Calculated properties

- the reaction O3* → O2* + O* on Ir(111) precovered with 1.9 acac per nm², 1.61 nm² cell, acac: acetylacetonate: RPBE//rev-vdW-DF2 (remark: an adsorbed state may be short-lived; no saddle was found on the path) energy of the proposed path's top above the separately adsorbed products 2.15 eV
- Si interstitial near the SiO2/Si3N4 interface, located 2.4 Å from interface 1 within a-Si3N4, at q = +2 bonded to 2 N + 1 O + 1 Si, at q = -2 bonded to 2 N + 1 Si: hybrid DFT (HSE06) (remark: one site in one model; this method missed its lab check) isotropic Si-29 hyperfine coupling of the atom with the most spin (charge state +1) -1009.5 MHz
- wurtzite BeO (P63mc), P on Be's site, charge +1, no free-carrier scattering, 1e20 defects/cm³: HSE06 (partly with r²SCAN force constants) + T-matrix and Boltzmann transport (remark: the same calculation in r2SCAN missed its lab check on dopants that give free carriers; from a small supercell, whose images affect the defect strongly) mean phonon-defect scattering rate from the mass change alone (3 THz) 0.33 ns⁻¹, mean phonon-defect scattering rate from the mass change alone (4 THz) 1.2 ns⁻¹, mean phonon-defect scattering rate from the mass change alone (6 THz) 11 ns⁻¹, mean phonon-defect scattering rate from the mass change alone (8 THz) 82 ns⁻¹, mean phonon-defect scattering rate from the mass change alone (12 THz) 53 ns⁻¹, mean phonon-defect scattering rate from the mass change alone (16 THz) 77 ns⁻¹
- interfacial Si dangling bond with two Si and one Ge neighbours at HfO2/SiO2 on Si0.75Ge0.25(001) coherently strained to Si, 0.4 Å into the Si0.75Ge0.25 from interface 1, the upper (001) face of Si0.75Ge0.25 against SiO2, total charge -1, reaction: Si-H → H in one of that atom's back bonds: HISS (remark: one path at one site in one model; the bonds that change differ from those named; the same calculation in HSE06 missed its lab check) energy of the transition state relative to the neutral passivated site alone and an electron at the conduction edge of Si0.75Ge0.25 2.22 eV, energy of the final state relative to the neutral passivated site alone and an electron at the conduction edge of Si0.75Ge0.25 1.85 eV
- Ta2C (P-3m1), dissolved Y, rich limits set by the pure elements or spontaneous vacancies, ignoring other compounds: RPBE on r²SCAN geometries (remark: the same calculation in r2SCAN missed its lab check) equilibrium activation energy of diffusion by Ta vacancies, from its most stable site (Ta-rich) 8.13 eV, equilibrium activation energy of diffusion by Ta vacancies, from its most stable site (C-rich) 7.14 eV
- wurtzite aluminum nitride, Ga substitutional on Al complexed with a vacant Al site (Ga_Al–Va_Al), charge -1, spin 1, about C1 symmetry, nucleus: Al with 4 N at 1.86 to 1.89 Å, 1.89 Å from the atom with the most spin: PBEsol on HSE06 geometries quadrupole coupling eQVzz/h of ²⁷Al 3.61 MHz, net spin on the atom (in its Voronoi cell) 0.005 electrons
- heavily doped ZnSe (F-43m) with 3.12% substitution of Zn by Al ([Al] = 6.9×10²⁰ cm⁻³), neutral dopants in a periodic supercell, undoped r2SCAN lattice parameters, without SOC: DFT (r2SCAN) (remark: not checked against measurements; the sampled k-points may miss some valleys) Fermi level above the conduction band edge (undoped host with as many electrons in jellium) 1.167 eV
- gaseous TiCl3I, name: trichloroiodotitanium: binary-encounter-Bethe (BEB) theory on G0W0 levels//ωB97X-D3(BJ) (remark: not checked against measurements) total electron-impact ionization cross section at 12 eV 0.590 Å², total electron-impact ionization cross section at 15 eV 3.34 Å², total electron-impact ionization cross section at 20 eV 8.10 Å², total electron-impact ionization cross section at 30 eV 13.9 Å², total electron-impact ionization cross section at 50 eV 18.0 Å², total electron-impact ionization cross section at 70 eV 18.5 Å²
- boron adatom on the (100) surface of rhodium: r²SCAN+rVV10//rev-vdW-DF2 (remark: the same calculation in rev-vdW-DF2 missed its lab check) formation energy (against BH3(g) and H2(g)) -2.52 eV
- silicon-rich amorphous SiN:H network in which H makes up 13% of the atoms (Si52N56H16 cell), reaction Si-H + H2 → Si-H + H2 of one molecule with one Si-H bond, at one 1.5 Å bond picked for a low transition state, with the attacked Si bonded to 1 H, 1 N and 2 Si, and the leaving H to 1 Si, at the transition state: r²SCAN+rVV10 (remark: the glass is a bond-switching model; a higher saddle may lie on the way) imaginary wavenumber with the rest of the glass held still 504 cm-1, distance from the attacked Si to the leaving H 1.82 Å, distance from the attacked Si to the molecule's attacking H 2.71 Å, distance from the molecule's attacking H to the transferred H 1.36 Å, distance from the leaving H to the transferred H 0.84 Å
- ZrSiO4 (zirconium silicate) (No. 141), Ti substitutional on Si (Ti_Si): DD-RSH-CAM (remark: this method missed its lab check on levels) zero phonon line (hole capture at charge -1) 6.06 eV, relaxation energy (hole capture at charge -1) 1.32 eV, mean phonon energy (hole capture at charge -1) 95 meV, lower bound on the Huang Rhys factor (hole capture at charge -1) 14.0, classical barrier to nonradiative capture (hole capture at charge -1) 4.25 eV, emission peak if radiative (hole capture at charge -1) 4.74 eV
- clean (010) surface of β-Ga2O3, C atom (in C4H10Al; bonded to 2 H, C and Al) of reacted AlEt3 (split into C4H10Al (on Ga and O) and C2H5 (on Ga)), adsorbate coverage of 0.73 per nm²: r²SCAN+rVV10 (remark: the surface is metastable, as it has a lower form; other products may be lower) bond length C-H 1.10 Å, bond length C-C 1.54 Å, bond length C-Al 1.96 Å, height above the adsorbate-free surface's top heavy atom 2.8 Å
- wurtzite gallium nitride (No. 186), Os substitutional on Ga (Os_Ga), charge +3, spin 1, about C3v symmetry, nucleus: Os with 4 N at 1.86 to 1.88 Å, part of the defect and with the most spin: hybrid DFT (HSE06) net spin on the atom (in its Voronoi cell) 1.108 electrons, net s spin on the atom (in its PAW sphere) 0.070 electrons, net p spin on the atom (in its PAW sphere) 0.003 electrons, net d spin on the atom (in its PAW sphere) 1.120 electrons, net f spin on the atom (in its PAW sphere) -0.011 electrons
- Nb in place of one Al atom 2.4 Å below the Al(111) surface: BEEF-vdW on rescaled rev-vdW-DF2 geometries (remark: the same calculation in rev-vdW-DF2 missed its lab check on pure metals) substitution energy (Nb taken from solid Nb, Al returned to solid Al) -0.82 eV, segregation energy (from the like site 4.7 Å deep, negative if this site is favored) 0.37 eV
- HfF3 adsorbed on the Hf/N termination of HfN(100): rev-vdW-DF2 (remark: this method missed its lab check on binding energies) harmonic free energy of adsorption at 10 Pa (200 °C) -2.21 eV, harmonic free energy of adsorption at 10 Pa (300 °C) -1.93 eV, harmonic free energy of adsorption at 10 Pa (400 °C) -1.65 eV
- silyl-transfer reaction NbCl5 + Si2Cl6 → Nb(SiCl3)Cl4 + SiCl4 in the gas phase: ωB97M-V//ωB97X-D3(BJ) (remark: not checked against measurements) reaction enthalpy at 298 K -5.5 kJ/mol, Gibbs energy of reaction at 100 °C and 1 bar -4.7 kJ/mol, Gibbs energy of reaction at 200 °C and 1 bar -5.0 kJ/mol, Gibbs energy of reaction at 300 °C and 1 bar -5.3 kJ/mol, Gibbs energy of reaction at 400 °C and 1 bar -5.8 kJ/mol
- amorphous indium gallium zinc oxide with an atomic ratio of In:Ga:Zn = 2:3:1, O atom (bonded to 2 In, 1 Ga and 1 Zn; 3.32 Å from the defect) at interstitial H (charge -1; as a hydroxyl; nearest metals In at 2.3 Å, Ga at 2.5 Å, Ga at 2.6 Å, Ga at 2.7 Å and Zn at 3.0 Å): DFT (r2SCAN) (remark: not checked against measurements; a learned potential made the glass; metals trap two of the electrons, and in HSE06 such forms are almost never as stable as charge +1; includes a lasting rearrangement of the glass; without the cell's charged background, about 0.2 eV higher per unit of positive charge; with the core hole its sign may differ) initial-state O 1s binding-energy shift (relative to its element's mean in the defect-free film) 0.16 eV, initial-state O 1s binding-energy shift (relative to the same atom without the defect) -0.07 eV
- CH3CHCHC(CH3)O on the Al-terminated (100) surface of NiAl: rev-vdW-DF2 (remark: this method missed its lab check on binding energies) harmonic free energy of adsorption at 10 Pa (200 °C) -1.89 eV, harmonic free energy of adsorption at 10 Pa (300 °C) -1.59 eV, harmonic free energy of adsorption at 10 Pa (400 °C) -1.29 eV
- amorphous indium gallium zinc oxide with an atomic ratio of In:Ga:Zn = 5:1:3, O atom (bonded to 1 In and 2 Ga; 3.46 Å from the defect) at interstitial H (charge -1; as H on metal; nearest metals Zn at 1.7 Å, In at 1.9 Å, In at 2.7 Å, In at 3.3 Å and Ga at 3.3 Å): DFT (r2SCAN) (remark: not checked against measurements; a learned potential made the glass; usually not the lowest form at this charge; without the cell's charged background, about 0.2 eV higher per unit of positive charge; with the core hole its sign may differ) initial-state O 1s binding-energy shift (relative to its element's mean in the defect-free film) 0.56 eV, initial-state O 1s binding-energy shift (relative to the same atom without the defect) -0.04 eV
- amorphous GeSe2, reaction Ge-Se + HCl → Ge-Cl + H-Se of one molecule with one Ge-Se bond, at one 2.38 Å bond picked as typical, with the attacked Ge bonded to 4 Se, and the leaving Se to 2 Ge at an angle of 80° to the bond, before the molecule comes: r²SCAN+rVV10 (remark: a learned potential made the glass) Bader charge of the attacked Ge 1.00 e, Bader charge of the leaving Se -0.50 e
- excess Mn atom in non-crystalline Si2N2O, mean of per-cell minimum-energy sites: r²SCAN+rVV10 on r²SCAN geometries (remark: not checked against measurements; a learned potential made the glass; the guest binds to a flaw of the glass in some cells) transition level above valence band (+2/+1) 1.26 eV, transition level above valence band (+1/0) 1.34 eV
- α-quartz germanium dioxide, vanadium substitutional on Ge, μ_i = μ_i(pure element) for every species: r²SCAN with HSE06 band edges (remark: not checked against measurements) formation energy with Fermi level in mid gap -2.90 eV, most stable charge with Fermi level in mid gap 1 e
- bare amorphous Al2O3, Cl atom (bonded to Al) of intact adsorbed AlCl3, coverage 0.90 per nm²: r²SCAN+rVV10 (remark: one small patch, and a learned potential made the glass; partly dissociated, with a bond stretched by over 18%; a bond of the surface opens) bond length Cl-Al 2.09 Å, height above the adsorbate-free surface's top heavy atom 2.9 Å
- bare Re(0001), ordered monolayer of the amine C10H6F17N (R-NH2 → RNH2*, R = 1H,1H,2H,2H-perfluorodecyl), 3.81 molecules per nm², 1 per cell: rev-vdW-DF2 (remark: not checked against measurements) reaction energy per molecule (from the uncoated surface and the gas, negative if favourable) -1.69 eV, reaction energy per area (from the uncoated surface and the gas, negative if favourable) -6.4 eV/nm², work function of the uncoated surface 5.28 eV